## Bi3In5O12 in Ia-3d
r²SCAN results
electrons per atom (filled shells, In 5p): 0.7
band centre from the valence band top (filled shells, In 5p): -3.15 eV
electrons per atom (filled shells, O 2p): 4.9
band centre from the valence band top (filled shells, O 2p): -2.28 eV